Simulation summary

Within r2SCAN with spin-orbit coupling, by independent particles and with the shift to HSE06's gap, where absorption reaches 1 per μm, monoclinic Cd9 Cs8 Te15 (Cm) (gap: HSE06, wavelength: 589, thickness: 500) is found to have an E(α = 1 μm⁻¹) with SOC of 1.24 eV.
rhombohedral Ce1 Li1 P7 Sr4 Zn4 (R3m) was studied in r2SCAN meta-GGA, where its calculated Eg^dir equals 0.41 eV.
Within DFT-LDA, monoclinic Ba3 P1 (C2/m) is found to have a G-modulus of 5 GPa and a modulus of elasticity of 14 GPa.
The (111) surface of RuO2 (Pa-3) was studied in r2SCAN meta-GGA, where its E_vac − EF equals 5.7 eV. Experimentally, RuO2 (tetragonal, P42/mnm) has a work function of 5.2 eV.
trigonal Al1 As2 Br1 Rb2 Zn1 (P3m1) was studied in HSE06 hybrid DFT, where its calculated bandgap equals 1.0 eV.
Within r2SCAN+U, RbCrVO3F3 (P21/m) (remark: the magnetic order is undecided) is found to have a largest local moment of 2.37 μB, a magnetization of 0.28 T and a ferromagnetic stabilization energy relative to the lowest competing magnetic order of 0.0 meV per magnetic atom.
monoclinic indium antimonate (InSbO4) (P2_1/c) (temperature: 300, bands: hse06, carriers: electrons, doping: 19) was studied in derived from HSE06 and from r2SCAN's bands fitted to HSE06's (with spin-orbit coupling), where its calculated fundamental gap including spin–orbit effects equals 2.74 eV.
Within Boltzmann equation in r2SCAN+U, trigonal Mn2 O6 Ti1 (P-31m) (temperature: 300) (remark: without scattering by spins) is found to have a κl,avg (300 K, phonon BTE, r2SCAN+U) of 16.09 W m-1 K-1, a lattice thermal conductivity along the least conductive direction at 300 K (BTE, r2SCAN+U) of 14.44 W m-1 K-1 and a ratio of κph along the most conductive direction to that along the least conductive (300 K, Boltzmann equation, r²SCAN+U) of 1.17.